* BeZn2PbTe4 (space group P-42m): DFT-r2SCAN average volume per atom 31 Å³ per atom
* CrAl2Ga2 intermetallic (space group Fmmm, No. 69): DFT-PBEsol (remark: doubtful: the cell and its end members may not have kept one structure) formation energy referenced to the Im-3m phases of CrGa4 and CrAl4 -11.13 meV atom⁻¹
* CoPt2Cu3 intermetallic (space group Cmcm, No. 63): EAM (force field) average volume per atom 12 Å³ per atom
* Cs2P2S5O (space group Imm2, No. 44): DFT-r2SCAN (remark: doubtful) effective mass of electrons 0.80 m₀
* zinc platinum arsenide ZnPtAs (space group F-43m, No. 216): DFT-r2SCAN average volume per atom 18 Å³ per atom
* boron monoselenide (space group R-3m, No. 166), +1.6% equibiaxial strain in (0001), other strain components zero: r2SCAN+D4 (remark: doubtful: a control may not isolate what it is meant to, or may not be quite as described) theoretical lowest direct bandgap 3.073 eV
* TaWNb4 intermetallic (space group Cmmm, No. 65): DFT-PBEsol B0 205 GPa
* Mg6SiO8 (space group Fm-3m): DD-RSH-CAM+SOC theoretical energy band gap 9.1 eV